Computed values

| Formula | Space group | Case | Theory | Remark | Result |
|---|---|---|---|---|---|
| zincblende Si0.5Ge0.5 | #216 | germanium–silicon divacancy (VGe–VSi), an ordered alloy, charge -1, spin 1/2, about C1 symmetry, nucleus: Ge with 4 Si at 2.41 to 2.60 Å, 5.32 Å from the atom with the most spin | HSE | the ground state is unsure; sensitive to the k-mesh; rough, as it's sensitive to the k-mesh; the isotropic part lacks core polarization | isotropic ⁷³Ge hyperfine coupling a -19.4 MHz; axial ⁷³Ge hyperfine coupling b (A∥ = a + 2b) -1.47 MHz |
| CH2CCH2 on Si-terminated MnP-type RhSi(011), axes b < a < c | - | - | detailed balance with unit sticking on RPBE//rev-vdW-DF2 | the same calculation in rev-vdW-DF2 missed its lab check on binding energies | log10 of the desorption rate constant in s⁻¹ (200 °C) 9.0; log10 of the desorption rate constant in s⁻¹ (300 °C) 10.6; log10 of the desorption rate constant in s⁻¹ (400 °C) 11.7 |
| NbAs | I41md | free-standing 1.18 nm thick (001) film, 8 atomic layers, unlike faces with the top one Nb-terminated, with 8.3 F atoms/nm² adsorbed in an ordered layer on the top face | PBEsol on rescaled r2SCAN geometries | this method missed its lab check on elements' work functions | work function (mean of the top and bottom faces) 5.38 eV |
| the reaction BN* → B* + N* on Si-terminated PtSi(011) (axes b < a < c) | - | - | harmonic transition-state theory on RPBE//rev-vdW-DF2 | the surface itself rearranges; a lower minimum than the products' lies just after the saddle; the barrier may be far too high, as the path may not begin at the reactant's lowest pose | log10 of the backward rate constant in s⁻¹ (300 °C, per site at unit coverages) 8.2 |
| pristine (010) facet of Pnma NiSi (smallest lattice constant b) | - | surface Si atom (bonded to 4 Ni and Si, and to O of the adsorbate; level with the adsorbate-free surface's top heavy atom) beside intact adsorbed H2O2, adsorbed at an areal density of 0.89/nm² | PBEsol ΔSCF on r2SCAN+rVV10 geometries | its lab check passed, but had no case like this; the thin slab distorts; the surface is metastable, as it has a lower form; at best metastable, as a reacted form is lower | core-level Si 2p3/2 binding energy (from the Fermi level, calibrated to one measured line) 100.14 eV; core-level Si 2p3/2 binding-energy shift (relative to the substrate's own line) 0.37 eV |
| single Nb-for-W substitution in a freestanding 2H-WSe2 monolayer strained in plane to ε_xx = ε_yy = −2% | - | - | HSE | such sites, shapes and spins missed their lab check | net spin moment (charge 0) 1 μB; distance from the Nb atom to its nearest neighbour, Se (charge 0) 2.55 Å; Bader charge of the Nb atom (charge 0) 1.47 e; net spin moment (charge -1) 0.0 μB; distance from the Nb atom to its nearest neighbour, Se (charge -1) 2.55 Å; Bader charge of the Nb atom (charge -1) 1.46 e |
| reaction Rh(C2H4)2Cp(g) + 1/4 CH3OH(g) → Rh(s) + 2 C2H4(g) + 5/2 C2H2(g) + 1/4 CO(g) + 1/2 H2(g) | - | - | rev-vdW-DF2 | this method missed its lab check, putting depositions too far uphill | electronic reaction energy 5.97 eV; reaction free energy with each gas at 1 bar (200 °C) 2.51 eV; reaction free energy with each gas at 1 bar (300 °C) 1.88 eV; reaction free energy with each gas at 1 bar (400 °C) 1.25 eV |
| Mo (110), bare | - | reaction H2 → H* + H*, 1.12 nm² surface unit cell | RPBE//r2SCAN+rVV10 | not checked against measurements | reaction energy (from the separated reactants to the adsorbed products) -1.15 eV |
| wurtzite OZn | - | P dopant on an O site (PO), charge state -1 | r²SCAN | - | displacement of P from the lattice site 0.02 Å |
| amorphous In-Ga-Zn oxide (In:Ga:Zn = 1:2:1) | - | O atom (bonded to 1 In and 3 Zn; 3.43 Å from the defect) at an O vacancy (charge +2; the missing O was bonded to 2 Ga and 1 Zn; nearest metals Zn at 2.2 Å, Ga at 2.3 Å, Ga at 2.3 Å, Ga at 3.0 Å and Ga at 3.2 Å) | LAK on r2SCAN geometries | such values missed their lab check; a learned potential made the glass | quadrupole coupling C_Q of ¹⁷O 1.25 MHz |
| amorphous SiCN:H with a hydrogen content of 39 at.% (simulation cell Si36N22C28H54) | - | reaction Si-N + CH3OH → Si-OCH3 + H-N of one molecule with one Si-N bond, one typical reaction site, bond length 1.76 Å, first shell of the attacked Si: 4 N, of the leaving N: 1 H and 2 Si at 112° and 113° to the bond | r2SCAN on r2SCAN+rVV10 geometries | not checked against measurements; the glass is a bond-switching model | energy of the molecule beside the bond before it reacts (relative to the free gas and the empty glass) -0.32 eV |
| bare cubic TaN(100), distorted | - | surface Ta atom (bonded to 5 N, and to 2 C of the adsorbate; 0.6 Å below the adsorbate-free surface's top heavy atom) beside intact adsorbed aniline, coverage 0.65 per nm² | r2SCAN ΔSCF on r2SCAN+rVV10 geometries | its lab check passed, but had no case like this; the thin slab distorts; the surface is metastable, as it has a lower form; the slab is probably too thin, so it may be 0.4 eV off; its calibration, in a metal, may not carry over | core-level Ta 4f7/2 binding energy (from the Fermi level, calibrated to one measured line) 23.83 eV |
| zincblende AlAs | - | Sb dopant on an Al site (SbAl), charge state +2, free-carrier scattering neglected, defect concentration 1 × 10²⁰ cm⁻³ | HSE06 (partly with r2SCAN force constants) + T-matrix and Boltzmann transport | the same calculation in r2SCAN missed its lab check on dopants that give free carriers; from a small supercell, whose images affect the defect strongly | mean phonon-defect scattering rate from the mass change alone (0.5 THz) 0.027 ns⁻¹; mean phonon-defect scattering rate from the mass change alone (1 THz) 0.59 ns⁻¹; mean phonon-defect scattering rate from the mass change alone (1.5 THz) 5.7 ns⁻¹; mean phonon-defect scattering rate from the mass change alone (2 THz) 60 ns⁻¹; mean phonon-defect scattering rate from the mass change alone (3 THz) 43 ns⁻¹; mean phonon-defect scattering rate from the mass change alone (4 THz) 31 ns⁻¹ |
| InGaZnO4 (amorphous, low density, 5.53 g/cm³) | - | O atom (bonded to 1 In and 3 Zn; 2.75 Å from the defect) at an O vacancy holding two H (charge +2; as one H on metal and a hydroxyl; the missing O was bonded to 1 In, 1 Ga and 1 Zn; nearest metals Zn at 1.9 Å, In at 2.1 Å, Ga at 2.7 Å, Zn at 3.4 Å and Zn at 3.4 Å) | HSE06 on r2SCAN geometries | such values missed their lab check; a learned potential made the glass; the sign means little, as η is near 1 | quadrupole coupling C_Q of ¹⁷O 1.53 MHz |
| the reaction Co(tmeda)Cl2* + SiH3* → Co(tmeda)Cl* + SiH3Cl* on Si-terminated CoSi2(111) | - | tmeda: tetramethylethylenediamine | rev-vdW-DF2 | this method missed its lab check; only an estimate, as no saddle converged; the top lies below the separated reactants or products | activation barrier from the separately adsorbed reactants -0.01 eV |
| the reaction Ti(CH3NCH2)(N(CH3)2)* → Ti(N(CH3)2)* + CH3NCH2* on Si/Ti-terminated C54-TiSi2(131) (axes a < b < c) | - | - | harmonic transition-state theory on optB88-vdW//rev-vdW-DF2 | the same calculation in rev-vdW-DF2 missed its lab check on barriers; the barrier may be too low, as DFT didn't follow the whole path | log10 of the forward rate constant in s⁻¹ (200 °C) -4.8; log10 of the forward rate constant in s⁻¹ (300 °C) -1.8; log10 of the forward rate constant in s⁻¹ (400 °C) 0.3; log10 of the backward rate constant in s⁻¹ (300 °C, per site at unit coverages) 7.9 |